Simulation summary

At the r2SCAN+rVV10 level, NdSmBr5 (space group P21/m, no. 11) shows a valence-band separation Ev1 − Ev2 within the VBM spin channel of 0.00 eV.
According to r2SCAN+rVV10, RbScGeCl6 (space group P312, no. 149) has an electron effective mass mn* (density of states) of 25 m_e, an effective density of states at the conduction band edge at 300 K of 3.2e+21 cm^-3, an energy offset of the second conduction band from the first of 0.00 eV, a mh of 18 m_e, an effective hole mass for density of states calculations of 16 m_e and an effective valence band density of states (300 K) of 1.6e+21 cm^-3.
According to r²SCAN, Ca5Pd4 (space group C2/m, no. 12) has a real part ε1 of the complex permittivity for 633 nm light of -5.3 and an ε″(633 nm) of 9.2.
According to r²SCAN, Li4Be3(PO4)3Cl (space group P-43n) has an EFG Vzz (Li) of 0.006 ×10²¹ V/m², a lithium electric field gradient (EFG) asymmetry parameter of 0.00, a Li quadrupolar coupling constant CQ (absolute value) of 0.0056 MHz, a highest ν_NQR(Li) of 0.0028 MHz, an EFG Vzz (Be) of -0.069 ×10²¹ V/m² and a beryllium electric field gradient (EFG) asymmetry parameter of 0.00.
At the r²SCAN level, Zr2Ag (space group Cmcm, no. 63) shows an electron occupation of the 4d subshell per zirconium atom of 3.1, a band center ε_4d − EF of occupied Zr states of -1.45 eV, an electron occupation of the 4d subshell per silver atom of 9.7 and a band center ε_4d − EF of occupied Ag states of -5.20 eV.
At the r2SCAN+U level, Bi4Mn6O19 (space group I23, no. 197) shows a normalized volume derivative of the magnetic moment, (V/M)(dM/dV) of 0.44 and an incompressibility K of 128 GPa.
According to r²SCAN, CuAmOS (space group P4/nmm, no. 129) has a magnetisation μ0M of 1.10 T and a spin polarization P at the Fermi energy of 100 %.
At the r2SCAN+U+rVV10 level, CuMnBr6 (space group C2/m, no. 12) shows a formation energy per atom of -0.5 eV per atom.
At the r²SCAN level, Hf3AuN (space group Cmcm, no. 63) shows a plasma frequency of 3.46 eV, a r.m.s. Fermi speed of 3.76 ×10⁵ m/s, a ρ0λ product of 16.6 ×10⁻¹⁶ Ω m², a lowest free-carrier plasma energy of 2.75 eV, a maximum plasma frequency of 4.31 eV and a ρλ along the most favorable axis of 11.9 ×10⁻¹⁶ Ω m².
At the r2SCAN+rVV10 level, La10Bi3Te3 (space group P-62m) shows a La 5d contribution to N(EF) in states per eV per La atom of 0.89, a La 4f contribution to N(EF) in states per eV per La atom of 0.091, a Bi 6s contribution to N(EF) in states per eV per Bi atom of 0.004, a Bi 6p contribution to N(EF) in states per eV per Bi atom of 0.085, a Te 5s contribution to N(EF) in states per eV per Te atom of 0.005 and a Te 5p contribution to N(EF) in states per eV per Te atom of 0.055.
At the r²SCAN level, BaCu4P10 (space group R3m, no. 160) shows a P–P nearest-neighbor distance of 2.20 Å, a Cu–P nearest-neighbor distance of 2.21 Å and a Ba–Cu nearest-neighbor distance of 3.05 Å.
According to r²SCAN, BaPdSn3 (space group I4mm, no. 107) (remark: metallic, and in good metals electrons carry most of the heat) has an electronic contribution to the thermal conductivity at 300 K (Wiedemann–Franz law) of 37 W/m·K, a ratio of bulk to shear moduli (K/G) of 2.25, a longitudinal wave velocity of 3.67 km/s, a shear sound velocity of 1.94 km/s, an average elastic wave velocity vm of 2.17 km/s, a Debye temperature of 214 K and a κph,min of 0.46 W/m·K.